First-principles data

According to PBEsol, Hf_Ta in PdPt2Ta (Pmmn) (1 in 8) has a DOS within ~0.4 eV of EF of 0.466 states/eV per atom. According to PBEsol, Zr5TiSi4 (P4/m) has a DOS within ~0.4 eV of EF of 0.761 states/eV per atom and an excess enthalpy over a mechanical mixture of P4/mbm Ti3Si2 and P4/mbm Zr3Si2 of 3.888 meV atom⁻¹. According to HSE06, Hf4MoSi4W (P4/m) has a DOS within ~0.4 eV of EF of 0.255 states/eV per atom, a VRH shear modulus G of 99.59 GPa, a Young's modulus (Voigt–Reuss–Hill average) of 254.2 GPa, a Poisson's ratio (Voigt–Reuss–Hill average) of 0.276, a vL (polycrystal) of 5.387 km/s and a transverse elastic wave velocity in the polycrystal of 2.995 km/s. At the HSE06 level, In_Pd (site 3 of 3) in As3GaLa2Pd4 (C222) (1 in 12) shows a DOS within ~0.4 eV of EF of 0.331 states/eV per atom. According to HSE06, Cd_Au in AuCo2Si4 (R-3m) (1 in 4) has a DOS within ~0.4 eV of EF of 0.279 states/eV per atom. According to HSEsol, neutral Mn_Hf (14-fold site) in As2Hf6Mn (P31m) (27-atom cell) has a DOS within ~0.4 eV of EF of 0.432 states/eV per atom, a degree of spin polarisation around EF of 2.79 %, a total spin moment per cell of 12.08 μ_B and a maximum local spin moment of 3.802 μ_B. At the PBEsol level, a neutral Si-on-Ni antisite (next to 10 Ni and 2 Si) in Ni8Si (I4/mmm) (27-atom cell) shows a DOS within ~0.4 eV of EF of 1.254 states/eV per atom, a degree of spin polarisation around EF of -11.63 %, a total spin moment per cell of 2.801 μ_B and a maximum local spin moment of 0.170 μ_B. According to rMS-RPBEl, Pt_Pd (site 2 of 3) in NbPd5 (C2/m) (20% Pt) has a DOS within ~0.4 eV of EF of 0.796 states/eV per atom. According to HSE12s, a neutral Si vacancy (next to 3 C and 1 Ge) in Si4C3Ge (Pmn21) (32-atom cell) has a DOS within ~0.4 eV of EF of 0.089 states/eV per atom. According to optB88-vdW, Re_Mo in Co4Ir2MoTa (Amm2) (1 in 4) has a DOS within ~0.4 eV of EF of 0.884 states/eV per atom, a degree of spin polarisation around EF of -0.70 %, a total spin moment per cell of 3.33 μ_B and a maximum local spin moment of 0.376 μ_B. At the r2SCAN+D3(BJ)-ATM level, Ba2Ti6O13 (C2/m) shows a DOS within ~0.4 eV of EF of 0.309 states/eV per atom. At the r²SCAN level, Sn_Sb in Al2In2P3Sb (R3m) (1 in 4) shows a DOS within ~0.4 eV of EF of 0.079 states/eV per atom. At the r²SCAN level, neutral V_Y in AuSiY (P63mc) (24-atom cell) shows a DOS within ~0.4 eV of EF of 0.404 states/eV per atom. According to r²SCAN, Bi_Hf (site 3 of 5) in Hf5N8V2Zr (P4mm) (10% Bi) has a DOS within ~0.4 eV of EF of 0.347 states/eV per atom, a degree of spin polarisation around EF of 29.41 %, a total spin moment per cell of 7.058 μ_B and a maximum local spin moment of 1.753 μ_B. According to HSE06, neutral V_Rh (site 4 of 4) in IrRh9Ti2 (P4/mmm) (48-atom cell) has a DOS within ~0.4 eV of EF of 0.605 states/eV per atom. According to PBEsol, Mn substituting for Hf in Hf3VC4 (Pm-3m) (1 in 12) has a DOS within ~0.4 eV of EF of 0.314 states/eV per atom, a degree of spin polarisation around EF of -4.98 %, a total spin moment per cell of 2.411 μ_B and a maximum local spin moment of 2.222 μ_B. According to HSE06, CuGeSr (P63/mmc) has a DOS within ~0.4 eV of EF of 0.475 states/eV per atom. At the HSEsol level, Cd_Ag in Ag2Pd9Sc (P4/mmm) (1 in 8) shows a DOS within ~0.4 eV of EF of 0.609 states/eV per atom. At the r²SCAN level, Au3Ca2Sn2 (C2/m) shows a DOS within ~0.4 eV of EF of 0.301 states/eV per atom. At the r2SCAN-L level, Mo2PtRh (P4/mmm) shows a DOS within ~0.4 eV of EF of 0.755 states/eV per atom. At the PBEsol level, neutral V_N (site 3 of 3) in C3Hf5N3Ti (P3m1) (36-atom cell) shows a DOS within ~0.4 eV of EF of 0.256 states/eV per atom. According to BEEF-vdW, Ga3S4 (C2/m) has a DOS within ~0.4 eV of EF of 0.187 states/eV per atom. According to r2SCAN+rVV10, neutral Co_Si in CoRhSi2Sr2 (P-4m2) (24-atom cell) has a DOS within ~0.4 eV of EF of 0.583 states/eV per atom, a degree of spin polarisation around EF of -11.82 % and a maximum local spin moment of 2.076 μ_B. According to vdW-DF-cx, Ge3Sb2SeTe5 (Cm) (remark: doubtful) has a DOS within ~0.4 eV of EF of 0.273 states/eV per atom. At the PBEsol level, neutral V_Al (site 1 of 5) in Al10MoW (P312) (36-atom cell) (remark: doubtful: the average over energy may be far from the value at the Fermi level itself, and can even change the other way) shows a DOS within ~0.4 eV of EF of 0.330 states/eV per atom. At the r²SCAN level, Ti2ZrMoS8 (C2/m) shows a DOS within ~0.4 eV of EF of 0.291 states/eV per atom, a degree of spin polarisation around EF of 72.62 % and a maximum local spin moment of 1.325 μ_B. According to PBEsol, neutral V_I in IMo3S3 (R-3) (28-atom cell) has a DOS within ~0.4 eV of EF of 0.541 states/eV per atom. At the PBEsol level, a neutral Sr vacancy in Sr3LaFe4O12 (Im-3m) (40-atom cell) shows a DOS within ~0.4 eV of EF of 0.279 states/eV per atom and a maximum local spin moment of 2.565 μ_B. According to r²SCAN, neutral Sn_In in InSnZr2 (P4/mmm) (32-atom cell) has a DOS within ~0.4 eV of EF of 0.500 states/eV per atom. According to HSE06, Ni5SiAs (P4/mmm) has a DOS within ~0.4 eV of EF of 0.377 states/eV per atom. According to HSE06, neutral Ar_i in Ba2Mg4SbSn3 (P-4m2) (30-atom cell) (remark: doubtful) has a DOS within ~0.4 eV of EF of 0.197 states/eV per atom. At the PBEsol level, neutral V_Al (next to 8 Al and 1 Fe) in Al11FeLa (P-1) (26-atom cell) shows a DOS within ~0.4 eV of EF of 0.469 states/eV per atom.